Simulation summary

CdHg2Te2Se in Cmc21, orthorhombic by DFT-r2SCAN → highest zone-center phonon frequency of the computed cell 178.9 1/cm
cubic BaSnO3 in Pm-3m by DFT-PBEsol → highest zone-center phonon frequency of the computed cell 743.3 1/cm
BiSeBr in P21/m, monoclinic by rVV10 → highest zone-center phonon frequency of the computed cell 169.4 1/cm
La3YTe4F4 in P2/m, monoclinic by DFT-HSE06 → highest zone-center phonon frequency of the computed cell 402.3 1/cm
BaO4I2 in Ccce by SevenNet-l3i5 (machine-learned potential) → highest zone-center phonon frequency of the computed cell 697.4 1/cm
gold cobalt sulfide AuCoS2 in R-3m, rhombohedral by optB88-vdW → highest zone-center phonon frequency of the computed cell 418.8 1/cm
NiCu in C2/m by EAM (force field) → highest zone-center phonon frequency of the computed cell 304.4 1/cm
BeCdGeS4 in I-4, tetragonal by DFT-r2SCAN → highest zone-center phonon frequency of the computed cell 537.9 1/cm
IrAsSe in P213, cubic by N12 → highest zone-center phonon frequency of the computed cell 274.2 1/cm
fluorite-type BaBr2 by PET-OMat-S+D3(BJ) (machine-learned potential) → highest zone-center phonon frequency of the computed cell 120.8 1/cm
strontium platinum zinc nitride Sr2PtZnN in P4/mmm, tetragonal by PET-OMat-S (machine-learned potential) → highest zone-center phonon frequency of the computed cell 886.9 1/cm
rubidium manganese fluoride Rb2MnF4 in I4/mmm, tetragonal by DFT-HSE06 → highest zone-center phonon frequency of the computed cell 460.3 1/cm
potassium rubidium chromium hydride KRbCrH5 in Pmmm, orthorhombic by optPBE-vdW (remark: not the ground state) → highest zone-center phonon frequency of the computed cell 1484 1/cm, highest spin magnetic moment among all atomic sites 2.882 Bohr magnetons
potassium calcium iodide K2CaI4 in C2/m, monoclinic by DFT-r2SCAN → highest zone-center phonon frequency of the computed cell 179.7 1/cm
scandium tin oxide Sc2Sn2O7 in C2/m, monoclinic by rigid-ion Morse (force field) → highest zone-center phonon frequency of the computed cell 983.2 1/cm
tin silicide SnSi in Cm, monoclinic by DFT-PBEsol (remark: doubtful: it relaxed to a cell whose proportions differ from the given one's by over 8%) → highest zone-center phonon frequency of the computed cell 463.7 1/cm
intermetallic LiMgAu2 in Cmmm, orthorhombic by MACE-MPA-0 (machine-learned potential) → highest zone-center phonon frequency of the computed cell 336.3 1/cm
yttrium niobium oxide YNbO4 in P2/c, monoclinic by DFT-HSE06 → highest zone-center phonon frequency of the computed cell 825.1 1/cm
RbScGeBr6 in P312 by r2SCAN+D3(BJ) → highest zone-center phonon frequency of the computed cell 254.4 1/cm
SbGaO3 in Pcca, orthorhombic by DFT-PBEsol → highest zone-center phonon frequency of the computed cell 757.4 1/cm
Cd3HgSb4AsP3 in Cm, monoclinic by MACE-MPA-0 (machine-learned potential) → highest zone-center phonon frequency of the computed cell 234.1 1/cm, formation energy referenced to the R3m phases of Cd3HgSb4As4 and Cd3HgSb4P4 -1.455 meV atom⁻¹
scandium telluride Sc2Te3 in C2/c, monoclinic by PET-OMAD-S (machine-learned potential) → highest zone-center phonon frequency of the computed cell 249.6 1/cm
barium strontium gallium silicide BaSrGa2Si2 in Pmm2, orthorhombic by PET-OMAD-S (machine-learned potential) → highest zone-center phonon frequency of the computed cell 354.8 1/cm, formation energy referenced to the P-6m2 phases of SrGaSi and BaGaSi 5.926 meV atom⁻¹
Cu3Au-type HfIr3 by DFT-PBEsol → highest zone-center phonon frequency of the computed cell 195.0 1/cm, Poisson's ratio (Hill) 0.271, speed of sound (longitudinal, polycrystalline) 5.073 km s⁻¹, transverse sound velocity vt of the polycrystalline aggregate 2.844 km s⁻¹, Debye temperature from elastic wave velocities 381.5 K
Al4Se3SCl4 in P3m1, trigonal by r2SCAN+D3(BJ) → highest zone-center phonon frequency of the computed cell 575.7 1/cm, formation energy referenced to the P3m1 phases of AlSCl and AlSeCl 2.015 meV atom⁻¹
strontium lead sulfide Sr3PbS in Pm-3m, cubic by DFT (LDA) → highest zone-center phonon frequency of the computed cell 306.9 1/cm
Cs2P2SO5 in Imm2, orthorhombic by DFT-r2SCAN → highest zone-center phonon frequency of the computed cell 1255 1/cm
Zn6SeO5 in P31m, trigonal by DFT-r2SCAN → highest zone-center phonon frequency of the computed cell 527.1 1/cm, formation energy referenced to the P63mc phases of ZnO and ZnSe 67.20 meV atom⁻¹
sodium iridium selenide NaIrSe2 in R-3m, rhombohedral by HISS+SOC → highest zone-center phonon frequency of the computed cell 236.8 1/cm
La3Au3SbP2H3 in R3 by SevenNet-0+D3(BJ) (machine-learned potential) → highest zone-center phonon frequency of the computed cell 1217 1/cm
CsKPbF6 in P3m1 by SevenNet-0 (machine-learned potential) → highest zone-center phonon frequency of the computed cell 465.8 1/cm
potassium lead fluoride KPbF3 in Pmmn, orthorhombic by PET-MAD-S 1.6+D3(BJ) (machine-learned potential) → highest zone-center phonon frequency of the computed cell 452.9 1/cm